compound, symmetry, theory, remark, result
LiAg2Sc3O6, C2/m, DFT (r2SCAN), doubtful, hole mass (harmonic mean over directions) 2.309 m_e
Na2AgBi, Cmcm, TASK, -, hole mass (harmonic mean over directions) 0.574 m_e
Sr2InO3Cl, P4/nmm, r2SCAN+D3(BJ), -, hole mass (harmonic mean over directions) 0.846 m_e
NaLaHfSnO6, R3, DFT (r2SCAN), doubtful, hole mass (harmonic mean over directions) 2.676 m_e; energy of mixing from NaLaSn2O6 and NaLaHf2O6 in the R3 structure -9.987 meV/atom
Fr3TeS, P-6, DFT-PBEsol, -, hole mass (harmonic mean over directions) 1.111 m_e; shear modulus (Hill average) 6.13 GPa; Young's modulus (Hill average) 16.02 GPa; elastic constant C11 21.09 GPa; elastic constant C12 10.53 GPa; elastic constant C13 10.49 GPa
Na4InI5, Immm, r2SCAN+D4, -, hole mass (harmonic mean over directions) 0.501 m_e
Y2In2Se5S, Cm, rVV10, -, hole mass (harmonic mean over directions) 0.416 m_e; shear modulus (Hill average) 15.97 GPa; Young's modulus (Hill average) 41.86 GPa; highest zone-centre vibration of the computed cell 261.5 cm⁻¹; energy of mixing from YInSe3 and YInS3 in the P3m1 structure 26.77 meV/atom; Poisson's ratio (Hill average) 0.311
MgCd3Te3Se, R3m, DFT (r2SCAN), -, hole mass (harmonic mean over directions) 0.287 m_e
Sr4As2BrI, R-3m, DFT (r2SCAN), -, hole mass (harmonic mean over directions) 0.714 m_e
Ba2TiPdO6, Fm-3m, BEEF-vdW, doubtful, hole mass (harmonic mean over directions) 3.150 m_e
FrAg3S2, P-3m1, r2SCAN+SOC, -, hole mass (harmonic mean over directions) 0.637 m_e
NaAlTe2, C2, mTASK, -, hole mass (harmonic mean over directions) 1.368 m_e